We ran DFT (r2SCAN) on Hf3Sn (I4/mmm) and found that its ħω_p (intraband, unscreened) is 3.86 eV, its minimum unscreened plasma energy over polarizations is 3.35 eV, its lowest plasmon energy is 16.70 eV, its αs (opaque sample) is 43 %, its luminous transmittance of a 10 nm thick film is 25 % and its width of the photon-energy range with hyperbolic dispersion is 0.00 eV.
When cubic PuCs2Cl6 (Fm-3m) is calculated with r²SCAN+U, the magnetic moment per atom is 0.4 Bohr magnetons per atom.
We ran DFT (r2SCAN) on monoclinic PuBeF5 (C2/c) and found that its V/N is 17 Å³/atom.
When tetragonal Ru5NbSc2B2 (P4/mbm) is calculated with DFT (r2SCAN), the EFG Vzz (Sc) is 2.08 ×10²¹ V/m², the Sc-site field-gradient asymmetry parameter is 0.67, the magnitude of CQ(Sc) is 11.1 MHz, the max. NQR freq. (Sc) is 2.26 MHz, the EFG Vzz (Nb) is -4.32 ×10²¹ V/m² and the Nb-site field-gradient asymmetry parameter is 0.00.
We ran DFT (r2SCAN) on tetragonal IrRhFe2 (P4/mmm) and found that its ε1 at 633 nm is 9.7 and its ε″(633 nm) is 55.
When TaWIr2 (Pmmm) is calculated with DFT (r2SCAN), the Ta 5d PDOS at EF (states/eV/Ta atom) is 0.63, the W 5d PDOS at EF (states/eV/W atom) is 0.80 and the Ir 5d PDOS at EF (states/eV/Ir atom) is 0.35.
When tetragonal ZnRuBa2N (P4/mmm) is calculated with r²SCAN+rVV10, the N 2p orbital occupancy per atom is 4.2 and the N 2p-band center vs. EF (occupied states) is -3.94 eV.
We ran r²SCAN shifted to the HSE06 gap on Ag2GeS3 (Imm2) and found that its a-axis refractive index at 589 nm is 2.31, its refractive index along the b axis at 589 nm is 2.86 and its RI at 589 nm (along c) is 3.09.